First-principles data

crystal; space group; case; functional; remark; result
α-Al2O3; -; pair made of a Si dopant on an Al site and a Zn dopant on an Al site (SiAl–ZnAl), charge -1, spin 1/2, about C1 symmetry, nucleus: Zn with 6 O at 1.92 to 2.20 Å, part of the defect, 3.48 Å from the atom with the most spin; DD-PBE0 on HSE06 geometries; "this charge is never the stable one; the isotropic part lacks core polarization"; "isotropic hyperfine coupling constant of ⁶⁷Zn 5.52 MHz; ⁶⁷Zn anisotropic hyperfine constant b (A∥ = a + 2b) 0.25 MHz"
amorphous Ga-Zn-O with Ga:Zn = 1:5; -; Ga atom (bonded to 5 O at 1.85 to 2.29 Å), defect-free, melt-quenched sample 6; LAK on r²SCAN geometries; "such values missed their lab check; a learned potential made the glass"; ⁷¹Ga quadrupole coupling constant (C_Q) -13.7 MHz
near-interface Hf_In in an a-HfO2/a-In2O3 stack; -; 3.0 Å into the amorphous In2O3 from interface 1, at a site bonded to 6 O, Fermi level at the VBM of amorphous In2O3, against hcp Hf and tetragonal In; r2SCAN meta-GGA; "one site in one model; not checked against measurements"; "ΔHf (q = +2) -7.39 eV; ΔHf (q = +1) -7.62 eV"
interstitial O near the Si(001)/Si2N2O interface; -; d = 0.3 Å into Si from interface 2, 2-fold Si coordination for q = 0, 2-fold for q = -2; HSE06 hybrid DFT; "one site in one model; its rebonding leaves an atom further out short of a bond; the defect moves or rebonds away from this site"; "total spin moment in charge state -1 1 Bohr magnetons; shortest bond length of the O atom, to Si, charge state -1 1.619 Å; IAO atomic charge of O for the defect in charge state -1 -0.90 e; maximum Hirshfeld spin moment on a single atom (Si), charge state -1 0.42 Bohr magnetons"
bare AlN(10-10) surface; -; ordered monolayer of the carboxylic acid C3H6O2 (R-COOH → RCOO* + H*, R = ethyl, H* on a surface anion), packing density 3.24 molecules/nm², 1 per supercell; rev-vdW-DF2; not checked against measurements; "average reaction energy per adsorbate (uncoated surface and gas as reference, negative = favourable) -4.65 eV; area-normalised energy of reaction between the uncoated substrate and the vapour (negative when exothermic) -15.1 eV/nm²"
TaCl5 adsorbed on bare Cu(100); -; coverage 0.99 per nm², intact; r²SCAN+rVV10; this method missed its lab check; electronic adsorption energy ΔE_ads, exothermic negative -2.21 eV
2-atom manganese nucleus on the clean GaAs(110) surface; -; best structure from the search, no reaction with the substrate; HSE06+D3(BJ)//r²SCAN+rVV10; "the same calculation in r2SCAN+rVV10 missed its lab check; an atom lies within the surface; the heaped form may be barely stable, or a saddle"; "per-atom dissociation energy of the supported cluster into isolated adatoms -0.02 eV; reaction energy for cluster(N) → cluster(N−1) + isolated adatom, all adsorbed -0.04 eV; per-atom atomization energy of the supported cluster, to free atoms and the bare surface 2.07 eV"
α-quartz SiO2; P3_221; pair made of a C dopant on an O site and a S dopant on an O site (CO–SO), ground-state configuration in each charge state; r2SCAN meta-GGA; not checked against measurements; "minimum principal component of the elastic dipole tensor for q = 0 (positive = expansive) -2.6 eV; intermediate eigenvalue of the elastic dipole tensor in charge state 0 (positive for lattice expansion) 6.1 eV; P1 in the 0 charge state (elastic dipole principal values ordered P1 ≥ P2 ≥ P3, positive for dilatation of the crystal) 7.7 eV"
gaseous c-C6H12; -; name: cyclohexane; binary-encounter-Bethe (BEB) theory on G0W0 levels//ωB97X-D3(BJ); not checked against measurements; "total electron-impact ionization cross section at 100 eV 16.6 Å²; total electron-impact ionization cross section at 200 eV 13.0 Å²; total electron-impact ionization cross section at 500 eV 7.54 Å²; total electron-impact ionization cross section at 1000 eV 4.55 Å²"
amorphous Ga-Zn-O with Ga:Zn = 2:1; -; "O atom (bonded to 2 Ga and 1 Zn; 2.79 Å from the defect) at interstitial H (charge -1; as H on metal; nearest metals Ga at 1.5 Å, Zn at 2.2 Å, Ga at 2.7 Å, Ga at 3.2 Å and Zn at 3.7 Å)"; r2SCAN meta-GGA; "not checked against measurements; a learned potential made the glass; usually not the lowest form at this charge; without the cell's charged background, about 0.2 eV higher per unit of positive charge; with the core hole its sign may differ"; "initial-state oxygen 1s core-electron binding energy minus its mean value in the film without defects 0.11 eV; defect-induced initial-state shift in the O 1s binding energy of the same atom -0.24 eV"
In2O3 in the amorphous state; -; "O atom (bonded to 4 In; 2.69 Å from the defect) at an O vacancy holding one H (charge +1; as H on metal; the missing O was bonded to 4 In; nearest metals In at 2.1 Å, In at 2.1 Å, In at 2.4 Å, In at 2.5 Å and In at 3.5 Å)"; r2SCAN meta-GGA; "such values missed their lab check; a learned potential made the glass"; "C_Q(¹⁷O) -1.79 MHz; asymmetry parameter of the nuclear quadrupole interaction 0.72"
tetragonal SrTiO3; -; Cr dopant on a Ti site (CrTi), charge +1, spin 1/2, about C1 symmetry, nucleus: Cr with 6 O at 1.75 to 2.11 Å, part of the defect and with the most spin; HSE06 hybrid DFT; some of the distortion may be the host's own; "spin-up minus spin-down electron count in the atom's Voronoi cell 1.046 electrons; s-orbital spin population in the atom's PAW sphere 0.008 electrons; p-orbital spin population in the atom's PAW sphere 0.009 electrons; d-orbital spin population in the atom's PAW sphere 1.035 electrons"